DFT results

With HSE06, we obtain for monoclinic ZnHgSSe (Cc) an average electron effective mass of 0.10 m_e.
Calculations on orthorhombic Mg₂Hg₂Te₃Se (Fmm2) with MS0 yield an average electron effective mass of 0.09 m_e.
Calculations on trigonal LiCaScF₆ (P3) with HSE06 (remark: doubtful) yield an average electron effective mass of 4.20 m_e.
With r²SCAN, we obtain for tetragonal K₅NaO₂Po (P4/mmm) an average electron effective mass of 0.40 m_e.
Calculations on Ga2TeSe2 (Cm) with r2SCAN+D3(BJ) yield an average electron effective mass of 0.26 m_e.
Calculations on triclinic BaAlGaSiSe₆ (P1) with SOGGA11 yield an average electron effective mass of 0.47 m_e.
With rev-vdW-DF2, we obtain for tetragonal YAgS₂ (P4̄2₁m) an average electron effective mass of 0.42 m_e.
Calculations on BaPbHf2O6 (Cm) with r2SCAN+rVV10 yield an average electron effective mass of 0.56 m_e.
With PBEsol+D3(BJ), we obtain for monoclinic NaLaSeS (C2/m) (remark: doubtful) an average electron effective mass of 0.50 m_e.
Calculations on tetragonal Sr₃ZnN₂O (P4/mmm) with r²SCAN (remark: doubtful) yield an average electron effective mass of 0.56 m_e.
With r2SCAN+rVV10, we obtain for orthorhombic FrMnBr₂Cl (Cmcm) (remark: not the ground state) an average electron effective mass of 1.46 m_e.
Calculations on monoclinic Sr₂ZnO₂Cl₂ (C2/m) with r2SCAN+D3(BJ)-ATM yield an average electron effective mass of 0.44 m_e.